{"compound": "O₅SrV₂", "space_group": "P2₁/m", "system": "neutral vanadium vacancy (Vac_V), cell size N_atoms = 32", "method": "DFT-PBEsol", "remark": "doubtful: it relaxed to a cell whose proportions differ from the given one's by over 8%", "theoretical maximum gap around the Fermi energy [eV]": 1.414, "theoretical occupied-unoccupied gap [eV]": 0.102}
{"compound": "NiPt₉Sc₂", "space_group": "P4/mmm", "system": "substitutional Ti impurity at the Sc site (Ti_Sc), 1 out of 4", "method": "DFT (r2SCAN)", "remark": "doubtful", "spin polarisation near the Fermi level [%]": -13.82, "net magnetic moment of the simulation cell (spin only) [μ_B]": 3.983, "largest atomic spin magnetic moment [μ_B]": 1.086}
{"compound": "CuMg₄Ni₂Pd", "space_group": "C2/m", "method": "SG4", "DOS within ~0.4 eV of EF [states/eV per atom]": 0.463}
{"compound": "Co₂SiZn", "space_group": "Fm-3m", "system": "(110) slab, 5.9 Å thick layer", "method": "DFT (r2SCAN)", "remark": "doubtful: the average over energy may be far from the value at the Fermi level itself, and can even change the other way", "DOS within ~0.2 eV of EF [states/eV per atom]": 0.804}
{"compound": "La2Zn4InGa3", "space_group": "P-4m2", "method": "r2SCAN+SOC", "DOS within ~0.4 eV of EF [states/eV per atom]": 0.275}
{"compound": "NpO₂Se₂Th", "space_group": "Imma", "method": "DFT-PBEsol", "net magnetic moment μ [μ_B/atom]": 0.50}
{"compound": "TiSiO4", "space_group": "I41md", "method": "MACE-MPA-0 (machine-learned potential)", "average volume per atom [Å3/atom]": 9.3}
{"compound": "CsIO₆Ti", "space_group": "P312", "system": "(11-20) slab, 10.4 Å thick layer", "method": "hybrid DFT (HSE06)", "average distance from each atom to its closest neighbor [Å]": 1.958, "z_max − z_min of the slab's atomic positions [Å]": 10.30, "minimum nearest-neighbour distance [Å]": 1.625}